Simulation summary

BiGeSe<sub>2</sub>I (space group R3m) by r²SCAN+D4 => ρ 6.32 g/cm3, energy above the lowest-energy combination of other phases 55 meV/atom
Ca7Mn8Si17O48 (space group P1) by r²SCAN+U (remark: the magnetic order is undecided) => net spin moment 0.12 μ_B/atom
PdAg2S (space group Cmcm) by r²SCAN => bulk modulus B 84 GPa
Ge<sub>17</sub>Se<sub>2</sub> (space group P2<sub>1</sub>/m) by r²SCAN+rVV10 => cell volume per atom 23.1 Å³/atom
Ru-Zn-Sn compound Ru<sub>2</sub>ZnSn (space group Fm-3m), (311) facet by r²SCAN+rVV10 => specific surface energy 2.05 J/m²
Y-Sn compound Y<sub>16</sub>Sn<sub>15</sub> (space group Pmm2), NM calculation by r²SCAN => cell volume per atom 28.2 Å³/atom
Re<sub>3</sub>B (rhenium boride) (space group P6<sub>3</sub>/mcm) by r²SCAN => net spin moment 0.00 μ_B/atom
BiMgSbO6 (space group P-421m) by G0W0 from r²SCAN => calculated E<sub>g</sub>^G₀W₀ 2.03 eV
La12BiCuMg5Pt5O36 (space group P-1) by HSE => calculated E<sub>g</sub> 1.35 eV
AcSiSe<sub>3</sub> (space group P2<sub>1</sub>/c) by HSE => calculated smallest direct gap 3.41 eV, calculated band gap with SOC 3.21 eV
Zn<sub>2</sub>ScTe<sub>4</sub> (zinc scandium telluride) (space group C2/m), (001) facet by r²SCAN+rVV10 => specific surface energy 0.26 J/m²
Cu<sub>2</sub>WTe<sub>2</sub>Se<sub>2</sub> (space group Fmm2) by r²SCAN => shear modulus μ 14 GPa, Young's modulus of elasticity 34 GPa
Th<sub>3</sub>Sc<sub>3</sub>Zr<sub>4</sub>Pt<sub>7</sub>Au<sub>3</sub>Pb<sub>7</sub>Sn<sub>3</sub> (space group R3m) by r²SCAN+rVV10 => net spin moment 0.00 μ_B/atom
c-Zr3N4 (space group I-43d) by r²SCAN => ρ 7.04 g/cm3, E<sub>coh</sub> 6.91 eV/atom [experimental value: density 7.15 g/cm³ (cubic (c-Zr3N4))]
NbO<sub>2</sub>(NO<sub>3</sub>) (space group C2/c) by rev-vdW-DF2 => net spin moment 0.00 μ_B/atom
K<sub>2</sub>H<sub>2</sub>C(CO<sub>3</sub>) (space group P-1) by r²SCAN+rVV10 => formation energy -1.32 eV/atom